Relaxed structures from a DFT study of the recoil ejection of H from the surface of a monolayer of MoS2, then modified (added H: 1.4 per nm²)

They can include metastable forms, forms that only their symmetry keeps from distorting, and reference structures, such as a clean host or a free molecule. Many lattices were held, and may come from another functional. Learned potentials proposed many of the starting structures, and made any amorphous part.

A slab (2 H, 16 Mo and 32 S atoms), relaxed in r2SCAN:
50
Lattice="12.6927 0 0 -6.3464 10.9922 0 0 0 18.3" pbc="T T F"
S 1.587 0.913 1.997
S 4.767 0.919 2.006
S 7.934 0.945 2.027
S 11.099 0.92 2.007
S -0.001 3.667 2.006
S 3.174 3.667 2.006
S 6.32 3.681 2.027
S 9.545 3.681 2.029
S -1.579 6.405 2.009
S 1.587 6.405 2.005
S 4.753 6.406 2.009
S 7.933 6.392 1.979
S -3.176 9.155 1.99
S 0.01 9.161 2.007
S 3.164 9.161 2.006
S 6.35 9.155 1.99
Mo 7.932 4.571 3.516
Mo -3.165 7.328 3.545
Mo 6.339 7.328 3.545
Mo -1.594 10.065 3.55
Mo 4.767 10.065 3.55
Mo 0.006 1.829 3.558
Mo 3.168 1.829 3.558
Mo 6.325 1.851 3.584
Mo 9.542 1.852 3.586
Mo -1.563 4.576 3.594
Mo 1.587 4.571 3.565
Mo 4.736 4.577 3.592
Mo 0.007 7.325 3.565
Mo 3.167 7.325 3.565
Mo -4.759 10.07 3.553
Mo 1.587 10.085 3.567
S 1.587 0.909 5.113
S 4.742 0.894 5.112
S 7.933 0.915 5.133
S 11.125 0.893 5.112
S 0.017 3.651 5.133
S 3.158 3.651 5.133
S -1.587 6.436 5.124
S 1.587 6.404 5.121
S 4.76 6.436 5.124
S 7.933 6.401 5.069
S -3.178 9.152 5.111
S -0.002 9.161 5.112
S 3.175 9.161 5.112
S 6.351 9.152 5.111
S 6.24 3.618 5.227
S 9.63 3.616 5.236
H 5.443 3.203 6.295
H 10.442 3.192 6.289
